monoclinic P21/c ZrO2 (001) sandwiched between O-terminated IrO2(100) electrodes under short-circuit conditions (8 cation planes thick, clamped to the polar phase's lattice, twofold axis a along the polar phase's long axis, rutile IrO2 strained to fit the film, single domain, planes counted from an interface, mean of both sides) was studied in r²SCAN+rVV10 (remark: not checked against measurements; an electrode reconstructed), where its mean cation Bader charge in cation plane 1 equals 2.64 e, its mean cation Bader charge in cation plane 2 equals 2.66 e, its mean cation Bader charge in cation plane 3 equals 2.67 e and its mean cation Bader charge in cation plane 4 equals 2.67 e.

Within r²SCAN+rVV10, (001)-oriented polar orthorhombic Hf0.5Zr0.5O2 (space group Pca2_1) between short-circuited oxygen-terminated RuO2(100) electrodes (8 cation planes thick, ordered alloy, rutile RuO2 strained to fit the film, abrupt single-domain model, polarization counted from cubic fluorite, with 1/2 O removed and 1/2 N added for each outermost cation at its top interface, polarized toward the top interface, planes counted from the interface that the polarization points away from) (remark: not checked against measurements; an electrode reconstructed; the film became distorted at an interface) is found to have a mean cation Bader charge in cation plane 1 of 2.65 e, a mean cation Bader charge in cation plane 2 of 2.67 e, a mean cation Bader charge in cation plane 3 of 2.68 e, a mean cation Bader charge in cation plane 4 of 2.67 e, a mean cation Bader charge in cation plane 5 of 2.67 e and a mean cation Bader charge in cation plane 6 of 2.67 e.

Within r²SCAN+rVV10, an MFM capacitor at V = 0 (film: Pca21 HfO2 (001), both electrodes: Mo (110)) (8 cation planes thick, bcc Mo strained to fit the film, abrupt single-domain model, polarization counted from cubic fluorite, with 1/2 H added for each outermost cation at its top interface, polarized away from the top interface, planes counted from the interface that the polarization points away from) (remark: not checked against measurements) is found to have a mean cation Bader charge in cation plane 1 of 2.51 e, a mean cation Bader charge in cation plane 2 of 2.65 e, a mean cation Bader charge in cation plane 3 of 2.65 e, a mean cation Bader charge in cation plane 4 of 2.65 e, a mean cation Bader charge in cation plane 5 of 2.66 e and a mean cation Bader charge in cation plane 6 of 2.66 e.

a shorted capacitor of wurtzite Al0.67Sc0.33N (0001) between Pt(111) electrodes (8 cation planes thick, ordered alloy with zigzag chains of the rarer cation, fcc Pt strained to fit the film, abrupt single-domain model, polarized from bottom to top, with one N vacancy in the layer of cation plane 7 from the bottom, one per 55 Å², neutral cell, planes counted from the interface that the polarization points away from) was studied in r²SCAN+rVV10 (remark: not checked against measurements), where its mean cation Bader charge in cation plane 1 equals 2.23 e, its mean cation Bader charge in cation plane 2 equals 2.23 e, its mean cation Bader charge in cation plane 3 equals 2.23 e, its mean cation Bader charge in cation plane 4 equals 2.23 e, its mean cation Bader charge in cation plane 5 equals 2.23 e and its mean cation Bader charge in cation plane 6 equals 2.22 e.

an MFM capacitor at V = 0 (film: Pca21 ZrO2 (001), both electrodes: Mo (110)) (8 cation planes thick, bcc Mo strained to fit the film, abrupt single-domain model, polarization counted from cubic fluorite, with 1/2 O added and 1/2 H added for each outermost cation at its top interface, polarized toward the top interface, planes counted from the interface that the polarization points away from) was studied in r²SCAN+rVV10 (remark: not checked against measurements), where its mean cation Bader charge in cation plane 1 equals 2.45 e, its mean cation Bader charge in cation plane 2 equals 2.68 e, its mean cation Bader charge in cation plane 3 equals 2.68 e, its mean cation Bader charge in cation plane 4 equals 2.68 e, its mean cation Bader charge in cation plane 5 equals 2.68 e and its mean cation Bader charge in cation plane 6 equals 2.68 e.